{"formula": "Zr grain boundary diffusion along the Σ9 (221)[1-10] symmetric tilt boundary in fcc Cu", "xc": "GGA-PBEsol", "remark": "the same calculation in r2SCAN missed its lab check", "relative energy of substitutional Zr, referenced to the most stable Zr state there [eV]": 0.20, "ΔE(Zr_Cu–V_Cu) vs. the lowest-energy Zr configuration there [eV]": 0.00, "excess energy of interstitial or interstitialcy Zr over the most favorable Zr state there [eV]": 1.01}
{"formula": "Zr grain-boundary diffusion in fcc Al along the Σ5 (210)[001] symmetric tilt boundary", "xc": "GGA-PBEsol", "remark": "the same calculation in r2SCAN missed its lab check", "relative energy of substitutional Zr, referenced to the most stable Zr state there [eV]": 0.00, "ΔE(Zr_Al–V_Al) vs. the lowest-energy Zr configuration there [eV]": 0.43, "excess energy of interstitial or interstitialcy Zr over the most favorable Zr state there [eV]": 0.16}